First-principles data

formula	symmetry	case	method	remark	result
ZrTa2C3	P-3m1, no. 164	(10-10) slab, 5.6 Å thick film	PBE	-	surface energy σ 3.59 J m-2
CrFeRh2	Pmmm, no. 47	(110) slab, 4.2 Å thick film	r2SCAN+rVV10	-	magnetic moment per atom 1.69 μB/atom
Sc3AlN4	R-3m, no. 166	Cd_Al defect, 1 in every 4 substituted	r2SCAN	doubtful: the moment doesn't fit the electron count, so bands are partly filled on this k-mesh	total magnetization of the cell 0.780 μB; highest spin magnetic moment among all atomic sites 0.075 μB
W3MoO12	P4mm, no. 99	neutral V_W defect (site 2 of 3), 32 atoms per supercell	PBEsol	-	average displacement of first-nearest-neighbor atoms away from the defect site 0.089 angstrom; largest displacement magnitude among host-lattice atoms 0.295 angstrom